DFT results

Formula & Symmetry & Case & Functional & Result \\
\hline
triclinic C6H18N8O6S2 & P-1 & (001)-plane biaxial strain: -3.6% & r2SCAN+D3(BJ) & theoretical bandgap 3.24 eV \\
cubic InFe3 & Pm-3n & - & v2-sregTM & magnetic moment 1.85 Bohr magnetons per atom \\
tetragonal InAu4Ca5 & P4/mmm & - & DFT-PBEsol & cell volume per atom 23.8 Å³ per atom \\
C3Se8 & P-1 & - & r2SCAN+D3(BJ) & electron effective mass m* 1.73 mₑ \\